Calculated properties

crystal  system  theory  remark  Zn 2p chemical shift in binding energy, referenced to the average of all Zn sites in the defect-free film [eV]
a-InGaZnO$_4$ (cooling rate 270 K/ps)  Zn atom (with a share of the trapped electrons; neighbours O at 1.84 and 1.98 Å; nearest metal Ga at 2.45 Å; 1.33 Å from the defect) at an O vacancy (charge 0; the missing O was bonded to 1 In, 1 Ga and 1 Zn; nearest metals Zn at 1.3 Å, Ga at 2.0 Å, In at 2.4 Å, Ga at 3.2 Å and Ga at 3.5 Å)  LAK ΔSCF on r²SCAN geometries  not checked against measurements; a learned potential made the glass  0.24